Computed values

Calculations on the band of the torsion of OH bonded to Ga (mixed with the bend of OH bonded to In and Zr; 2 modes per cell) at the reacting site after the step O-ZrCl3* + H2O → O-ZrCl2(OH)* + HCl (earlier: ZrCl4 binds at O-H and loses Cl as HCl) on amorphous InGaZnO4 with a surface OH density of 6.9 nm⁻² (cell area 1.2 nm²) with r²SCAN+rVV10 (remark: such values missed their lab check in r2SCAN+rVV10; one small patch, and a learned potential made the glass; other bonds also changed, which the equation doesn't show; the product may have lower forms) yield a ν̃_harm of the band's lowest-wavenumber component of 490 1/cm and a ν̃_harm of the band's highest-wavenumber component of 496 1/cm.

Calculations on the band of the antisymmetric C-H stretch of CH3 bonded to O (4 modes per cell) at the reacting site after the step Si-H* + SiPh(OMe)3 → Si-SiPh(OMe)2* + MeOH on H-terminated Si(100)-(2×1) (one H per dimer atom) (cell area 1.2 nm²) with r²SCAN+rVV10 (remark: the product may have lower forms) yield a ν̃_harm of the band's lowest-wavenumber component of 3044 1/cm, a ν̃_harm of the band's highest-wavenumber component of 3091 1/cm, a harmonic vibrational frequency for an electric field normal to the surface of 3053 1/cm and a ν̃_harm for in-plane polarised light of 3067 1/cm.

With r²SCAN+rVV10, we obtain for the band of the bend of OH bonded to two Hf (the 3rd highest in wavenumber of 5 such; 2 modes per cell) at the reacting site before the step O-H* + RuCp2 → O-Ru(C5H5)* + CpH on hydroxylated (-111) surface of monoclinic HfO2 with 2.3 terminal OH/nm² and 2.3 bridging OH/nm² (cell area 1.3 nm²) (remark: such values missed their lab check in r2SCAN+rVV10) a ν̃_harm of the band's lowest-wavenumber component of 824 1/cm and a ν̃_harm of the band's highest-wavenumber component of 838 1/cm.

Calculations on the band of the Si-O stretch of OH bonded to Si (mixed with the motion of the slab's own bonds; the higher in wavenumber of 2 such; 2 modes per cell) at the reacting site before the step O-HfCl3* + HCOOH → O-HfCl2(O2CH)* + HCl (earlier: HfCl4 binds at O-H and loses Cl as HCl) on α-cristobalite SiO2(101) slab bearing 4.9 single silanols (≡Si-OH) per square nanometer of surface (cell area 1.6 nm²) with r²SCAN+rVV10 (remark: such values missed their lab check in r2SCAN+rVV10) yield a ν̃_harm of the band's lowest-wavenumber component of 967 1/cm, a ν̃_harm of the band's highest-wavenumber component of 988 1/cm, a harmonic vibrational frequency for an electric field normal to the surface of 973 1/cm and a ν̃_harm for in-plane polarised light of 984 1/cm.

Calculations on the band of the bend of CH bonded to two C and Ru (mixed with the C-C stretch of CH bonded to two C and Ru; the 4th highest in wavenumber of 7 such; 6 modes per cell) at the reacting site after the step RuCp2 → Ru(C5H5)* + C5H5* on Ru(0001) with no preadsorbed species (cell area 1.0 nm²) with r²SCAN+rVV10 (remark: such values missed their lab check in r2SCAN+rVV10; the product may have lower forms) yield a ν̃_harm of the band's lowest-wavenumber component of 1010 1/cm and a ν̃_harm of the band's highest-wavenumber component of 1068 1/cm.

With r²SCAN+rVV10, we obtain for the band of the antisymmetric N-C stretch of CH3 bonded to N (mixed with the rock of CH3 bonded to N; 2 modes per cell) at the reacting site after the step N-H* + HfCp(NMe2)3 → N-Hf(C5H5)(NMe2)2* + HNMe2 on β-Si3N4(0001) with 6.0 NH2 and 6.0 NH per nm² (1.5 nm² cell) (remark: such values missed their lab check in r2SCAN+rVV10; the product may have lower forms) a ν̃_harm of the band's lowest-wavenumber component of 1148 1/cm, a ν̃_harm of the band's highest-wavenumber component of 1163 1/cm, a harmonic vibrational frequency for an electric field normal to the surface of 1163 1/cm and a ν̃_harm for in-plane polarised light of 1155 1/cm.

Calculations on the band of the bend of CH bonded to two C and Co (mixed with the C-C stretch of CH bonded to two C and Co; the highest in wavenumber of 6 such; 2 modes per cell) at the reacting site after the step CoCp(CO)2 → Co(C5H5)(CO)* + CO* on bare Ir(111) (1.0 nm² cell) with r²SCAN+rVV10 (remark: such values missed their lab check in r2SCAN+rVV10; the product may have lower forms) yield a ν̃_harm of the band's lowest-wavenumber component of 1438 1/cm and a ν̃_harm of the band's highest-wavenumber component of 1444 1/cm.

With r²SCAN+rVV10, we obtain for the band of the bend of OH bonded to two Al (the higher in wavenumber of 2 such; 2 modes per cell) at the reacting site before the step O-SiMe3* + TiCl4 → O-TiCl3* + SiMe3Cl (earlier: SiMe3(NMe2) binds at O-H and loses NMe2 as HNMe2) on hydroxylated α-Al2O3(0001) with a bridging OH density of 15.3 nm⁻² (cell area 1.4 nm²) (remark: such values missed their lab check in r2SCAN+rVV10) a ν̃_harm of the band's lowest-wavenumber component of 949 1/cm and a ν̃_harm of the band's highest-wavenumber component of 967 1/cm.